Simulation summary

Q: What does DFT-r2SCAN give for monoclinic Cu₂Ti₃O₈(110) (space group C2/m) (O-terminated, with O and Cu beneath)?
A: The tensile surface stress averaged over directions is 0.7 N/m.

Task: estimate the DFT-r2SCAN result for tetragonal TbRu₂Ge₂(001) (space group I4/mmm) (terminated by half a plane of Tb, with Ge beneath).
Answer: tensile surface stress averaged over directions 0.3 N/m

Q: What does DFT-r2SCAN give for the (1114) surface of La3Ni4P4O2 (space group I4/mmm) (ending in P over LaNi2P)?
A: The tensile surface stress averaged over directions is 0.4 N/m.

Q: What does DFT-r2SCAN give for the (010) surface of Pd3Be (space group Cmcm) (ending in Pd over 2 Pd)?
A: The tensile surface stress averaged over directions is 1.5 N/m.

Task: estimate the DFT-r2SCAN result for monoclinic Ag₂SiS₃(100) (space group P2₁/c) (Ag-terminated, with S beneath).
Answer: tensile surface stress averaged over directions -0.8 N/m

Task: estimate the r²SCAN+rVV10 result for rhombohedral Bi₁₀Se₃(101̄1) (space group R3̄m) (Se-terminated, with Bi and Bi beneath).
Answer: tensile surface stress averaged over directions 0.7 N/m

Q: What does DFT-r2SCAN give for orthorhombic BaSi(010) (space group Cmcm) (Ba-terminated, with Si beneath)?
A: The tensile surface stress averaged over directions is 0.8 N/m.

Q: What does DFT-r2SCAN give for orthorhombic PrRe₄Si₂(110) (space group Cmmm) (Si-terminated, with Re beneath)?
A: The tensile surface stress averaged over directions is 1.3 N/m.